Calculated properties

Calculations on Al(CH₃)F₂(ads) → Al(CH₃)F(ads) + F(ads) on the Mo(321) surface with RPBE//rev-vdW-DF2 yield a forward activation barrier from the adsorbed reactant of 0.21 eV and an ETS − E(gas-phase reactant) of -1.36 eV.

Calculations on the reaction CF3C(O)CO* → CC(CF3)O* + O* on Rh(211) with RPBE//rev-vdW-DF2 yield a forward activation barrier from the adsorbed reactant of 0.93 eV.

With RPBE//rev-vdW-DF2, we obtain for *RuOF → *RuO + *F on Ru(0001) predosed with nitrogen to 5.9 atoms nm⁻² (1.02 nm² cell) (remark: the barrier may be too high, as the path starts above the reactants' lowest state) a forward activation barrier from the adsorbed reactant of 1.28 eV, a transition-state energy relative to the separately adsorbed products of 1.53 eV and a coverage-induced shift of the transition-state energy from its clean-surface value, both relative to the gas phase of 1.37 eV.